Calculated properties

Crystal, Space group, Case, Theory, Remark, Result
hydroxylated monoclinic HfO2(001) surface bearing 7.6 bridging OH per nm², -, "reaction O-H* + (O)2SiCl2* → (O)3SiCl* + HCl (later ligand exchange; following O-H* + SiCl4 → O-SiCl3* + HCl and then O-H* + O-SiCl3* → (O)2SiCl2* + HCl; the grafted Si is bonded to three O of the surface), 1.06 nm² cell", HSE06-D3(BJ)//r²SCAN+rVV10, not checked against measurements, "reaction energy (to the separated products) 2.01 eV; reaction energy (to the separated products, at the best site found) 1.67 eV"
aluminum nitride, -, "(Mg_Al + Li_Al) complex, charge 0, spin 3/2, about Cs symmetry, nucleus: N with 2 Al at 1.86 Å, 1 Li at 1.97 Å and 1 Mg at 2.08 Å, with the most spin", r²SCAN on HSE06 geometries, in a test radical the isotropic part was over 25% off the all-electron value, isotropic ¹⁴N hyperfine coupling a 13.1 MHz; axial ¹⁴N hyperfine coupling b (A∥ = a + 2b) 10.8 MHz
the reaction CH3NCH2* → CH3NCH* + H* on Al-terminated NiAl(100), -, -, r²SCAN+rVV10//rev-vdW-DF2, the same calculation in rev-vdW-DF2 missed its lab check, activation barrier from the adsorbed reactant 0.70 eV; energy of the transition state relative to the gas-phase reactant -2.22 eV
the reaction (Cp)* → cyclo[CCHCHCHCH]* + H* on Si-terminated Mo5Si3(110), -, -, rev-vdW-DF2, not checked against measurements, reaction energy (each species adsorbed separately) -0.32 eV
AlI3 on Al/Sc-terminated Al3Sc(111) with preadsorbed acac (2.5 nm⁻²), -, "2.03 nm² cell, acac: acetylacetonate", rev-vdW-DF2, "the layer rearranges into a higher form than its reference, and a lower one may exist; an adsorbed state may be short-lived", net Bader charge on the adsorbate -0.91 e; work function change on adsorption 0.20 eV; highest harmonic wavenumber of the adsorbate 309 cm-1
amorphous In-Zn oxide (In:Zn = 2:1), -, "O atom (bonded to 4 In; 3.84 Å from the defect) at an O vacancy holding two H (charge +2; as one H on metal and a hydroxyl; the missing O was bonded to 3 In and 1 Zn; nearest metals In at 2.1 Å, In at 2.1 Å, In at 2.6 Å, Zn at 2.9 Å and In at 3.2 Å)", HSE06 on r²SCAN geometries, "such values missed their lab check; a learned potential made the glass; the sign means little, as η is near 1", quadrupole coupling C_Q of ¹⁷O -1.96 MHz
bare C54-TiSi2(001), -, "S atom (bonded to 2 Si and Ti of the surface) of reacted SF4 (split into S (on Si and Ti), 3 × F (on Ti) and F (on Si and Ti)), coverage 0.64 per nm²", RPBE ΔSCF on r²SCAN+rVV10 geometries, "not checked against measurements; the thin slab distorts; the surface is metastable, as it has a lower form; other products may be lower", "core-level S 2p3/2 binding-energy shift (relative to S bonded to 4 F in gaseous SF4, after adding the adsorbate-free surface's work function) -11.19 eV"
gas-phase ligand exchange Ru(MeCp)2 + Al(CH3)3 → Ru(MeCp)(CH3) + Al(MeCp)(CH3)2, -, -, ωB97M-V//ωB97X-D3(BJ), not checked against measurements, reaction enthalpy at 298 K 300.5 kJ/mol; Gibbs energy of reaction at 100 °C and 1 bar 283.0 kJ/mol; Gibbs energy of reaction at 200 °C and 1 bar 278.3 kJ/mol; Gibbs energy of reaction at 300 °C and 1 bar 273.5 kJ/mol; Gibbs energy of reaction at 400 °C and 1 bar 268.7 kJ/mol
amorphous indium gallium zinc oxide with an atomic ratio of In:Ga:Zn = 1:4:1, -, "Ga atom (bonded to 6 O; 3.82 Å from the defect) at an O vacancy holding two H (charge +2; as one H on metal and a hydroxyl; the missing O was bonded to 1 In, 1 Ga and 1 Zn; nearest metals Ga at 2.0 Å, In at 2.2 Å, Zn at 2.2 Å, Ga at 3.2 Å and Ga at 3.8 Å)", HSE06 on r²SCAN geometries, such values missed their lab check; a learned potential made the glass, quadrupole coupling C_Q of ⁷¹Ga -19.3 MHz
CH on Rh(100), -, -, optB88-vdW//rev-vdW-DF2, the same calculation in rev-vdW-DF2 missed its lab check, formation energy (against CH4(g) and H2(g)) 0.41 eV
interstitial oxygen near the interface of SiO2 on Si3N4, -, "1.5 Å into the amorphous Si3N4 from interface 2, bonded to 3 Si at charge +2, bonded to 2 Si at charge -2, Fermi level at the VBM of amorphous Si3N4, against O2 molecules", r2SCAN, one site in one model; includes a wider rearrangement of the stack; the defect moves or rebonds away from this site; not checked against measurements, formation energy (charge +2) 0.83 eV; formation energy (charge +1) 0.17 eV
amorphous InGaZnO4 with 6.9 OH per nm², -, "band of the O-H stretch of hydrogen-bonded OH bonded to Ga and In (the higher in wavenumber of 2 such; one mode per cell) at the reacting site after the step O-H* + WF6 → O-WF5* + HF, 1.2 nm² cell", rev-vdW-DF2, "not checked against measurements; one small patch, and a learned potential made the glass; the product may have lower forms", "infrared intensity (per cell, field normal to the surface) 17 km/mol"
"Sr single atom + V_S(top) + V_S(bottom), nearest pair, in free-standing 1T-SnS2 monolayer", -, -, r²SCAN+rVV10, this method missed its lab check; a lower state that displaces an atom of the sheet isn't counted, energy relative to bulk Sr (at its deepest site) -2.80 eV; energy relative to an adatom on the pristine sheet (at its deepest site) -0.76 eV
CO2 on Al/Cu-terminated η2-CuAl(001) (axis setting b < c < a), -, -, RPBE//rev-vdW-DF2, the same calculation in rev-vdW-DF2 missed its lab check, "adsorption energy (negative if bound) -0.77 eV; formation energy (against H2O(g), CH4(g) and H2(g)) 1.25 eV"
amorphous Ga-Zn mixed oxide with a molar Ga-to-Zn ratio of 2:1, -, "O atom (bonded to 3 Ga at 1.84 to 1.96 Å), defect-free, quenched sample 8", r²SCAN with semicore states, such values missed their lab check; a learned potential made the glass, quadrupole coupling C_Q of ¹⁷O 4.75 MHz
amorphous indium gallium zinc oxide with an atomic ratio of In:Ga:Zn = 10:1:1, -, "O atom (bonded to 2 In, 1 Ga and 1 Zn; 3.16 Å from the defect) at an O vacancy (charge 0; the missing O was bonded to 2 In and 1 Ga; nearest metals In at 1.7 Å, Ga at 1.8 Å, In at 2.6 Å, Zn at 3.7 Å and Ga at 3.8 Å)", r2SCAN, not checked against measurements; a learned potential made the glass; with the core hole its sign may differ, initial-state O 1s binding-energy shift (relative to its element's mean in the defect-free film) 0.98 eV; initial-state O 1s binding-energy shift (relative to the same atom without the defect) -0.01 eV
amorphous In-Zn mixed oxide with a molar In-to-Zn ratio of 1:1, -, "O atom (bonded to 2 In and 2 Zn; 3.34 Å from the defect) at an O vacancy (charge +2; the missing O was bonded to 3 In and 1 Zn; nearest metals Zn at 1.8 Å, In at 2.5 Å, In at 2.7 Å, In at 2.7 Å and Zn at 3.0 Å)", LAK on r²SCAN geometries, such values missed their lab check; a learned potential made the glass; includes a lasting rearrangement of the glass, quadrupole coupling C_Q of ¹⁷O -2.75 MHz
bilayer of WSiGeN4 (N-Si-N-W-N-Ge-N from the bottom) on MoSi2N4 sliding from AbBcBbA BaAcAaB to AbBcBbA CbBaBbC stacking, -, "sites lettered from the bottom, anions in capitals, strained to a common lattice", HSE06-D3(BJ) on r²SCAN+rVV10 geometries, not checked against measurements, change in the electrostatic potential step (vacuum above minus below) 0.6 mV; switchable 2D polarization (half the magnitude of the change in the vertical dipole per area) 0.003 pC/m
ordered In0.25Al0.75As, "P-43m, #215", "Co_In defect, an ordered alloy, with the pure elements as reservoirs", HSE06, not converged with the cell's size; a hybrid suits this metal reservoir poorly; not checked against measurements, formation energy with Fermi level at valence band top (charge 0) 1.39 eV
cubic boron arsenide, -, Au_B defect, r2SCAN, -, Bader charge of the Au atom (defect charge +1) -0.38 e; Bader charge of the Au atom (defect charge 0) -0.47 e; Bader charge of the Au atom (defect charge -1) -0.52 e; Bader charge of the Au atom (defect charge -2) -0.59 e
gas-phase dissociative electron attachment e⁻ + Pt(MeCp)Me → Pt(MeCp)⁻ (rearranged) + CH3, -, -, CCSD(T)//ωB97X-D3(BJ), not checked against measurements; a ground state's spin is unsure, thermochemical threshold energy at 0 K 1.28 eV
amorphous In-Ga mixed oxide with a molar In-to-Ga ratio of 1:5, -, "O atom (bonded to 1 In and 2 Ga at 1.85 to 2.01 Å), defect-free, quenched sample 5", r²SCAN with semicore states, such values missed their lab check; a learned potential made the glass, quadrupole coupling C_Q of ¹⁷O 5.15 MHz
HfO2/SiO2/Si0.75Ge0.25(001) (channel strained to Si), -, "Si dangling bond (backed by two Ge and one O) with added S (charge -1; 0.9 Å into the amorphous SiO2 from the Si0.75Ge0.25/SiO2 interface at the channel's lower face; nearest its centre are S at 1.0 Å, Si at 1.0 Å and O at 2.2 Å) in a stack", PBEsol on HSE06 geometries, atoms' shifts narrowly missed their lab check; one small model of the interface; the alloy is an ordered stand-in, initial-state Si 2p binding-energy shift caused by the defect (mean over 2 atoms 4.1 Å from the defect's centre) -0.24 eV; initial-state Hf 4f binding-energy shift caused by the defect (one atom 4.1 Å from the defect's centre) 0.06 eV; initial-state O 1s binding-energy shift caused by the defect (one atom 4.2 Å from the defect's centre) -0.26 eV; initial-state O 1s binding-energy shift caused by the defect (one atom 4.3 Å from the defect's centre) -0.09 eV; initial-state Si 2p binding-energy shift caused by the defect (one atom 4.4 Å from the defect's centre) -0.24 eV; initial-state O 1s binding-energy shift caused by the defect (one atom 4.5 Å from the defect's centre) -0.18 eV
bixbyite indium oxide, "Ia-3, #206", "(Ga_In + Al_In) complex, charge +1, spin 1/2, on the In site with 6 O at a mean 2.18 Å and the In site with 6 O at a mean 2.19 Å, about C1 symmetry, nucleus: O with 4 In at 2.12 to 2.27 Å, 2.71 Å from the atom with the most spin", DD-PBE0 on HSE06 geometries, -, isotropic ¹⁷O hyperfine coupling a -7.74 MHz; axial ¹⁷O hyperfine coupling b (A∥ = a + 2b) -10.8 MHz; quadrupole coupling eQVzz/h of ¹⁷O -1.43 MHz; net spin on the atom (in its Voronoi cell) 0.059 electrons
O2 molecule at an interstitial site in amorphous InGaZnO with an In:Ga:Zn ratio of 1:1:2, -, "at a site beside a void where it rests at charge 0 as a triplet O2 molecule, with O bonded to no metal, and O bonded to no metal, Fermi level at the conduction band minimum, against O2 gas", HSE06, "a learned potential made the glass; not checked against measurements, and a related check on crystals missed; without dispersion; one site in one model", formation energy (charge 0) 1.17 eV
isolated slab with 6 metal-atom layers built from bulk ferroelectric Pca21 ZrO2 in the (001) orientation, -, "polar axis c, 1×2 cell, with 3 × (F⁻ added on the positive face and O replaced by F on the negative face) per 53 Å² cell", one-shot HSE06 on r²SCAN+rVV10 orbitals and geometries, "not checked against measurements; includes the effect of the field from its faces' net charge; it may have no barrier to the lower form; rough, as the bare film leaves this phase; only metastable", "energy change from the bare film (per pair of charges put on the faces, taking up HF and giving off H2O, negative if favorable) -1.993 eV"
dimolybdenum carbide, "Pbcn, #60", "zirconium diffusion via vacancies, on Mo's site, paired with a vacancy of Mo, axes a < c < b, rich limits set by the pure elements or spontaneous vacancies, ignoring other compounds", r2SCAN, this method missed its lab check; diffusion in real samples may be far faster, activation energy of diffusion with equilibrium vacancies (Mo-rich) 5.07 eV; activation energy of diffusion with equilibrium vacancies (C-rich) 4.81 eV
magnesium oxide, -, "(Li_Mg + Ga_Mg) complex, in its lowest form at each charge", HSE06, the pair may not be bound; not checked against measurements, "relaxation volume (charge -2, Fermi level at the valence band top) 16.5 Å³; relaxation volume (charge -2, Fermi level at the conduction band bottom) -4.2 Å³; slope of the formation energy with tensile biaxial strain in the (001) plane (charge -2, Fermi level at the valence band top, minimum over orientations) -234 meV/%; slope of the formation energy with tensile biaxial strain in the (001) plane (charge -2, Fermi level at the valence band top, maximum over orientations) -232 meV/%; slope of the formation energy with tensile strain under uniaxial stress along [110] (charge -2, Fermi level at the valence band top, minimum over orientations) -119 meV/%; slope of the formation energy with tensile strain under uniaxial stress along [110] (charge -2, Fermi level at the valence band top, maximum over orientations) -102 meV/%"
diamond cubic Si, Fd-3m, "Zn on Si's site next to interstitial Cr, charge 0, spin 2, about Cs symmetry, nucleus: Si with 4 Si at 2.33 to 2.36 Å, 4.88 Å from the atom with the most spin", DD-PBE0 on HSE06 geometries, the isotropic part lacks core polarization, isotropic ²⁹Si hyperfine coupling a -10.6 MHz; axial ²⁹Si hyperfine coupling b (A∥ = a + 2b) -0.90 MHz
"slab model of the monoclinic Hf0.5Zr0.5O2 (001) surface (P21/c, free-standing, 6 cation layers)", -, "Hf and Zr in alternate planes, 2×1 cell, bare, doped with 1 Ca for Hf and 1 O vacancy per 53 Å² cell, dopants in the outermost cation layer at the face with the lower vacuum level before doping", one-shot HSE06 on r²SCAN+rVV10 orbitals and geometries, the same calculation in r2SCAN+rVV10 missed its lab check, segregation energy from the film's middle (negative if favorable) -1.959 eV per Ca
C on Si's site with added F near the interface of nitrided SiO2 on the polar faces of 4H-SiC, -, "5.8 Å into the 4H-SiC from interface 1, the Si face, (0001), of 4H-SiC against nitrided SiO2", TASK, one site in one model; the same calculation in HSE06 missed its lab check, transition level above valence band of 4H-SiC (+1/-1) 1.58 eV
"H/Ge(110) surface, H-covered everywhere but the reaction site", -, "reaction GeH3* + H* → GeH2* + H2(g) (elimination from an adsorbed fragment; the group's H leaves with the other site's H) at two bonded surface atoms (Ge-GeH3 and Ge-H), 1.36 nm² cell", transition-state theory on HSE06-D3(BJ)//r²SCAN+rVV10 with a CCSD(T) cluster correction, not checked against measurements, log10 of the rate constant of crossing the barrier in s⁻¹ (300 °C) -6.0; log10 of the rate constant of crossing the barrier in s⁻¹ (400 °C) -3.1; log10 of the rate constant of crossing the barrier in s⁻¹ (500 °C) -1.0